DFT results

In substituting for Si at the 90° Shockley partial in Si (Fd-3m) (Burgers vector 1/6⟨112⟩, line along ⟨110⟩, glide plane (111), core structure: glide set, with the double-period reconstruction, one defect per 15.4 Å of line) was studied in r2SCAN (remark: this method missed its lab check), where its binding energy to the dislocation (positive = attractive) at a Fermi level 0.07 eV above the VBM equals 0.74 eV and its binding energy to the dislocation (positive = attractive) at a Fermi level 0.59 eV above the VBM equals 0.75 eV.

Within r2SCAN on PBEsol geometries, substitutional Sn on the Mo site at the 1/2⟨111⟩ screw dislocation in Mo (Im-3m) (Burgers vector 1/2⟨111⟩, line along ⟨111⟩, one defect per 8.1 Å of line) (remark: this method missed its lab check in other metals) is found to have a binding energy to the dislocation (positive = attractive) of 0.59 eV.